Q: What does HSEsol give for beta-MoSi2 in P6222 (+1.6% uniaxial strain along [1-100])?
A: The theoretical band gap is 0.52 eV.

Task: estimate the DFT (r2SCAN) result for rhombohedral Ga$_{3}$InZn$_{2}$O$_{8}$ in R-3m (on the lattice of Zn2InAl3O8).
Answer: mean distance to the nearest neighbour 1.955 Å and mean distance from the Ga site to its 6 nearest neighbours 1.970 Å

Task: estimate the DFT (LDA) result for trigonal SnHfS$_{4}$ in P-3m1 (+1.2% biaxial strain in the (0001) plane).
Answer: theoretical smallest direct gap 1.508 eV

Q: What does PET-OMat-S+D3(BJ) (machine-learned potential) give for HfMoO5 in Pm?
A: The volume is 13.6 Å³ per atom.